compound, system, theory, result
TS for the gas-phase reaction of CH3CH2SH with Si(CH3)(OSiH3)3 to give CH4 and Si(OSiH3)3(SCH2CH3), singlet path; second reactant: a molecular model of a methyl; surface modeled: a low-k organosilicate, ωB97X-D3(BJ), H-S distance (breaking bond) 1.74 Å; H-S Mayer bond order (breaking bond) 0.38; Si-C distance (breaking bond) 2.11 Å; Si-C Mayer bond order (breaking bond) 0.65; H-C distance (forming bond) 1.32 Å; H-C Mayer bond order (forming bond) 0.41
transition structure for the gas-phase addition of CH3CH2SH to the OSiH2OSiH2OSiH2OSiH2 ring to form CH3CH2SSiH2OSiH2OSiH2OSiH2OH, singlet path; second reactant: a molecular model of a siloxane ring of four Si; surface modeled: silica, ωB97X-D3(BJ), H-S distance (breaking bond) 1.79 Å; H-S Mayer bond order (breaking bond) 0.42; Si-O distance (breaking bond) 1.80 Å; Si-O Mayer bond order (breaking bond) 0.73; H-O distance (forming bond) 1.10 Å; H-O Mayer bond order (forming bond) 0.56